First-principles data

Br6 Na2 Rb1 Sc1 (space group R3, no. 146) by r2SCAN+rVV10 -> Sc NQCC (absolute value) 2.01 MHz, highest ν$_{NQR}$(Sc) 0.431 MHz
Bi2 In3 Mg1 (space group I4$_{1}$/amd, no. 141) by r2SCAN+rVV10 -> Bi NQCC (absolute value) 243 MHz, highest ν$_{NQR}$(Bi) 37.9 MHz
Al2 Au1 Ir2 Ni1 Ti2 (space group P$\bar{4}$m2, no. 115) by r²SCAN -> Ni NQCC (absolute value) 16.1 MHz, highest ν$_{NQR}$(Ni) 8.03 MHz, zz component of the Al electric-field-gradient tensor in its principal axis system 1.05 ×10²¹ V/m², EFG asymmetry parameter η at the Al site 1, Al NQCC (absolute value) 3.74 MHz, highest ν$_{NQR}$(Al) 0.990 MHz
TiNi3 (space group P63/mmc) by r²SCAN -> Ni NQCC (absolute value) 11.7 MHz, highest ν$_{NQR}$(Ni) 6.07 MHz
As2 Rh1 Ru1 Sr1 (space group I$\bar{4}$m2, no. 119) by r²SCAN -> As NQCC (absolute value) 26.9 MHz, highest ν$_{NQR}$(As) 14.2 MHz
C$_{14}$H$_{14}$Cu$_{2}$I$_{2}$N$_{4}$ (space group P$\bar{1}$, no. 2) by r2SCAN+rVV10 -> I NQCC (absolute value) 264 MHz, highest ν$_{NQR}$(I) 78.5 MHz
Ir1 Ni1 Pt1 Ta1 (space group I$\bar{4}$m2, no. 119) by r²SCAN -> Ni NQCC (absolute value) 14.0 MHz, highest ν$_{NQR}$(Ni) 7.02 MHz
F9 Mo1 O1 Sb1 (space group P2$_{1}$/c, no. 14) by r2SCAN+rVV10 -> Sb NQCC (absolute value) 287 MHz, highest ν$_{NQR}$(Sb) 86.1 MHz, zz component of the O electric-field-gradient tensor in its principal axis system 4.15 ×10²¹ V/m², EFG asymmetry parameter η at the O site 0.89, O NQCC (absolute value) 2.57 MHz, highest ν$_{NQR}$(O) 0.691 MHz
ordered Sr$_{0.5}$Ca$_{0.5}$AuBi (space group P$\bar{3}$m1, no. 164) by r2SCAN+rVV10 -> Ca NQCC (absolute value) 0.305 MHz, highest ν$_{NQR}$(Ca) 0.065 MHz, zz component of the Bi electric-field-gradient tensor in its principal axis system -46.7 ×10²¹ V/m², EFG asymmetry parameter η at the Bi site 0.00, Bi NQCC (absolute value) 476 MHz, highest ν$_{NQR}$(Bi) 79.4 MHz
La2Cu4Al5 (space group Fmmm) by r²SCAN -> Cu NQCC (absolute value) 12.0 MHz, highest ν$_{NQR}$(Cu) 6.63 MHz
Cu4 In1 (space group I4/m, no. 87) by r²SCAN -> In NQCC (absolute value) 34.0 MHz, highest ν$_{NQR}$(In) 5.67 MHz
Ba2Pd6InB (space group R-3m) by r²SCAN -> Pd NQCC (absolute value) 106 MHz, highest ν$_{NQR}$(Pd) 30.9 MHz, zz component of the In electric-field-gradient tensor in its principal axis system -25.2 ×10²¹ V/m², EFG asymmetry parameter η at the In site 0.00, In NQCC (absolute value) 470 MHz, highest ν$_{NQR}$(In) 78.4 MHz
KCa(CO3)F (space group P-6m2) by r²SCAN -> Ca NQCC (absolute value) 2.23 MHz, highest ν$_{NQR}$(Ca) 0.479 MHz, zz component of the C electric-field-gradient tensor in its principal axis system 3.23 ×10²¹ V/m², EFG asymmetry parameter η at the C site 0.00, zz component of the O electric-field-gradient tensor in its principal axis system 10.8 ×10²¹ V/m², EFG asymmetry parameter η at the O site 0.88
RbMg4Bi2As (space group P4/mmm) by r2SCAN+rVV10 -> Mg NQCC (absolute value) 7.96 MHz, highest ν$_{NQR}$(Mg) 2.36 MHz, zz component of the Bi electric-field-gradient tensor in its principal axis system 18.4 ×10²¹ V/m², EFG asymmetry parameter η at the Bi site 0.00, Bi NQCC (absolute value) 188 MHz, highest ν$_{NQR}$(Bi) 31.3 MHz
Cs3Ru2OCl10 (space group I4/mmm) by r2SCAN+rVV10 -> O NQCC (absolute value) 2.38 MHz, highest ν$_{NQR}$(O) 0.715 MHz
Nb2MoPd (space group P4/mmm) by r²SCAN -> Mo NQCC (absolute value) 2.38 MHz, highest ν$_{NQR}$(Mo) 0.715 MHz, zz component of the Pd electric-field-gradient tensor in its principal axis system -5.07 ×10²¹ V/m², EFG asymmetry parameter η at the Pd site 0.00, Pd NQCC (absolute value) 81.0 MHz, highest ν$_{NQR}$(Pd) 24.3 MHz
Ca1 Pt1 Zn2 (space group Pnma, no. 62) by r²SCAN -> Zn NQCC (absolute value) 28.0 MHz, highest ν$_{NQR}$(Zn) 7.97 MHz
Al1 Ga2 Mg1 Sr1 (space group I$\bar{4}$m2, no. 119) by r²SCAN -> Mg NQCC (absolute value) 5.15 MHz, highest ν$_{NQR}$(Mg) 1.54 MHz, zz component of the Ga electric-field-gradient tensor in its principal axis system 1.45 ×10²¹ V/m², EFG asymmetry parameter η at the Ga site 0.79, Ga NQCC (absolute value) 6.00 MHz, highest ν$_{NQR}$(Ga) 3.30 MHz
Bi1 Li1 S1 Se1 (space group R3m, no. 160) by r²SCAN -> Bi NQCC (absolute value) 34.4 MHz, highest ν$_{NQR}$(Bi) 5.73 MHz, zz component of the Se electric-field-gradient tensor in its principal axis system 3.45 ×10²¹ V/m², EFG asymmetry parameter η at the Se site 0.00, zz component of the S electric-field-gradient tensor in its principal axis system 0.043 ×10²¹ V/m², EFG asymmetry parameter η at the S site 0.00
Au1 B1 Pd3 Y1 (space group P6/mmm, no. 191) by r²SCAN -> B NQCC (absolute value) 0.457 MHz, highest ν$_{NQR}$(B) 0.228 MHz
Bi1 Ca4 I2 Sb1 (space group P2/m, no. 10) by r2SCAN+rVV10 -> Sb NQCC (absolute value) 67.6 MHz, highest ν$_{NQR}$(Sb) 20.2 MHz
BaInSi (space group Imma) by r²SCAN -> In NQCC (absolute value) 120 MHz, highest ν$_{NQR}$(In) 19.6 MHz, zz component of the Si electric-field-gradient tensor in its principal axis system -3.44 ×10²¹ V/m², EFG asymmetry parameter η at the Si site 0.15
Ca2 Mo1 O6 Ti1 (space group P2$_{1}$/c, no. 14) by r2SCAN+U -> Ti NQCC (absolute value) 18.7 MHz, highest ν$_{NQR}$(Ti) 3.95 MHz, zz component of the Mo electric-field-gradient tensor in its principal axis system -10.7 ×10²¹ V/m², EFG asymmetry parameter η at the Mo site 0.16, Mo NQCC (absolute value) 5.68 MHz, highest ν$_{NQR}$(Mo) 1.70 MHz
ordered Ag$_{2}$Se$_{0.5}$S$_{0.5}$ (space group P4mm, no. 99) by r²SCAN -> S NQCC (absolute value) 1.42 MHz, highest ν$_{NQR}$(S) 0.710 MHz